DFT results

crystal; case; theory; remark; result
a-GeSe2; one Kr atom, at the migration bottleneck of one glass model, centred 2.23 Å from the nearest atom before gas insertion, tightest contact 3.14 Å from guest Kr to host Se; PBE0-D3(BJ) on r2SCAN+rVV10 geometries; "not checked against measurements; a learned potential made the glass; counted from a lower form of the glass"; migration energy Em (deepest site to the peak of the lowest-barrier path across the glass) 1.29 eV
a-Nb2O5; one triplet O2 molecule, at one cell's bottleneck, in a ring of 8 Nb and 8 O atoms, centred 1.94 Å from the nearest atom of the undisturbed glass, closest contact O to O 2.37 Å; rev-vdW-DF2 on r2SCAN+rVV10 geometries; "not checked against measurements; a learned potential made the glass; bonds of the glass change; the search can miss sites where the gas takes an electron or reacts; a lower path may be missing; counted from a lower form of the glass"; migration energy Em (deepest site to the peak of the lowest-barrier path across the glass) 1.95 eV
a-TiSi2O6; one Ar atom, at one cell's bottleneck, in a ring of 3 Ti, 4 Si and 7 O atoms, centred 2.19 Å from the nearest atom of the undisturbed glass, closest contact Ar to O 2.59 Å; r2SCAN+rVV10; "not checked against measurements; a learned potential made the glass; counted from a lower form of the glass"; migration energy Em (deepest site to the peak of the lowest-barrier path across the glass) 1.49 eV
a-SiBCN containing 8 at.% H (Si28B24N54C8H10 cell); one NO molecule, at one cell's bottleneck, in a ring of 5 Si, 2 B and 7 N atoms, centred 1.27 Å from the nearest atom of the undisturbed glass, closest contact N to H 2.08 Å; rev-vdW-DF2 on r2SCAN+rVV10 geometries; "not checked against measurements; the glass is a bond-switching model; the search can miss sites where the gas takes an electron or reacts; for the intact gas, which may also react with the glass; a structure isn't fully relaxed; another electronic state may be lower"; migration energy Em (deepest site to the peak of the lowest-barrier path across the glass) 1.23 eV
a-WO3; one He atom; r2SCAN+rVV10; "not checked against measurements; a learned potential made the glass; its cells are open ones, with large voids; in some cells the top is approximate, as no saddle converged, or counted from a lower form of the glass, or the barrier is only a lower bound for its path, or a lower path may be missing"; "median diffusion barrier over 3 cells (highest point on the lowest-barrier path through the glass, relative to the lowest-energy site) 0.01 eV; E_top − E_site for diffusion, ZPE included (highest point of the easiest path through the glass above the lowest-energy site, 3-cell median) 0.00 eV"